{"formula": "Zr15WO9N16(1-10) slab", "sg": "P1", "xc": "r2SCAN", "γ_surf [J m-2]": 1.35}
{"formula": "LuGa3(20-21) slab", "sg": "P6_3/mmc", "xc": "r2SCAN+rVV10", "γ_surf [J m-2]": 1.22}
{"formula": "Ta4CN3(10-11) slab", "sg": "P6_3/mmc", "xc": "r2SCAN", "γ_surf [J m-2]": 2.89}
{"formula": "Ni8PdPt3Ir4O32", "sg": "Pmmm", "case": "(010) surface", "xc": "r2SCAN", "γ_surf [J m-2]": 0.68}
{"formula": "Sr-åkermanite (strontium magnesium disilicate)", "sg": "P-42_1m", "case": "(201) surface plane", "xc": "r2SCAN", "γ_surf [J m-2]": 1.21}
{"formula": "CsSc2SnTe2(01-11) slab", "sg": "P-3m1", "case": "alternate slab termination", "xc": "r2SCAN", "γ_surf [J m-2]": 0.36}
{"formula": "calcium metaborate(I)", "case": "(001) surface plane", "xc": "r2SCAN", "γ_surf [J m-2]": 0.44}
{"formula": "orthorhombic chromium monoboride(111) slab", "xc": "r2SCAN", "γ_surf [J m-2]": 2.84}
{"formula": "Dy8Si8O27(11-1) slab", "sg": "P2/m", "xc": "r2SCAN", "γ_surf [J m-2]": 1.12}
{"formula": "Li2GdSiN3(001) slab", "sg": "C2/m", "xc": "r2SCAN+rVV10", "γ_surf [J m-2]": 1.11}
{"formula": "Hg3Te2Se(010) slab", "sg": "Imm2", "xc": "r2SCAN+rVV10", "remark": "perhaps lowered by a distortion", "γ_surf [J m-2]": 0.24}
{"formula": "NaPtGa2(210) slab", "sg": "Pnma", "xc": "r2SCAN+rVV10", "γ_surf [J m-2]": 0.98}
{"formula": "PbFCl-type zirconium oxysulfide(001) slab", "xc": "r2SCAN", "γ_surf [J m-2]": 0.47}
{"formula": "CaHf4O9(013) slab", "sg": "P-1", "xc": "r2SCAN", "γ_surf [J m-2]": 1.25}
{"formula": "Zr3P(110) slab", "sg": "P4_2/n", "xc": "r2SCAN", "γ_surf [J m-2]": 1.82}
{"formula": "Cu3B2O6", "sg": "Cmmm", "case": "(021) surface", "xc": "r2SCAN+U+rVV10", "γ_surf [J m-2]": 0.78}
{"formula": "thorium molybdate (ThMo2O8)", "sg": "I4/m", "case": "(103) surface plane", "xc": "r2SCAN", "γ_surf [J m-2]": 0.33}
{"formula": "DyH2Cl(0001) slab", "sg": "P-3m1", "xc": "r2SCAN+rVV10", "γ_surf [J m-2]": 0.12}
{"formula": "Na3CaTi4Si8O24(100) slab", "sg": "P2", "xc": "r2SCAN", "γ_surf [J m-2]": 1.18}
{"formula": "pure-silica chabazite (SiO2)", "case": "(10-14) surface plane", "xc": "r2SCAN+rVV10", "remark": "may be polar", "γ_surf [J m-2]": 1.13, "experimental value": "SiO2 (phase not stated): mean surface energy 0.287 J/m²"}
{"formula": "β-ferric molybdate(100) slab", "xc": "r2SCAN", "γ_surf [J m-2]": 0.29}
{"formula": "ZrSe(112) slab", "sg": "I4_1md", "xc": "r2SCAN+rVV10", "γ_surf [J m-2]": 1.60}
{"formula": "NaSr3O3F(310) slab", "sg": "I-43m", "xc": "PBEsol", "γ_surf [J m-2]": 0.61}
{"formula": "monoclinic bismuth titanate(11-1) slab", "xc": "r2SCAN", "γ_surf [J m-2]": 0.92}
{"formula": "CsIr2B2(010) slab", "sg": "Pmna", "xc": "r2SCAN+rVV10", "γ_surf [J m-2]": 0.11}
{"formula": "LiCa7Mg16F48(201) slab", "sg": "C2", "xc": "r2SCAN", "γ_surf [J m-2]": 0.55}
{"formula": "silver iodide (AgI)", "sg": "C2/c", "case": "(401) surface plane", "xc": "r2SCAN+rVV10", "γ_surf [J m-2]": 0.24}
{"formula": "tetragonal lanthanum dicarbide(110) slab", "xc": "r2SCAN+rVV10", "γ_surf [J m-2]": 0.83}
{"formula": "samarium oxide (Sm2O3)", "sg": "P-3m1", "case": "(01-13) surface plane", "xc": "r2SCAN", "γ_surf [J m-2]": 1.20}
{"formula": "Ti4Ta7WRe3Al(111) slab", "sg": "Fm-3m", "xc": "PBEsol", "γ_surf [J m-2]": 2.81}
{"formula": "KTlZrF8", "sg": "C2/c", "case": "(110) surface", "xc": "r2SCAN", "γ_surf [J m-2]": 0.40}
{"formula": "V4ZnSi7", "sg": "C2/c", "case": "(001) surface", "xc": "r2SCAN", "γ_surf [J m-2]": 2.00}